Compound  System  Functional  Remark  Core-level In 3d5/2 binding energy (from the vacuum level of the adsorbate-free surface, calibrated to one measured line) [eV]
In₂O₃(111) (bixbyite, hydroxylated, bridging OH: 3.4 nm⁻²)  surface In atom (bonded to 5 O, and to F of the adsorbate; 1.4 Å below the adsorbate-free surface's top heavy atom; one of 2 alike) beside reacted MoF6 (split into F5MoO (with O from the slab, on In) and F (on In)), coverage = 0.56/nm2  r2SCAN ΔSCF on r2SCAN+rVV10 geometries  its lab check passed, but had no case like this; its calibration, in a metal, may not carry over; other products may be lower  448.79
pristine InP (110) facet  surface In atom (bonded to 3 P, and to N of the adsorbate; 0.3 Å below the adsorbate-free surface's top heavy atom) beside intact adsorbed SiMe2(NMe2)2, coverage = 0.68/nm2  PBEsol ΔSCF on r2SCAN+rVV10 geometries  its lab check passed, but had no case like this; its calibration, in a metal, may not carry over  449.14
pristine InAs (110) facet  surface In atom (bonded to 3 As, and to N of the adsorbate; level with the adsorbate-free surface's top heavy atom) beside the adsorbed product of the step SiH3(NiPr2) → SiH3* + NiPr2*, coverage = 0.64/nm2  PBEsol ΔSCF on r2SCAN+rVV10 geometries  its lab check passed, but had no case like this; its calibration, in a metal, may not carry over; the product may have lower forms  448.70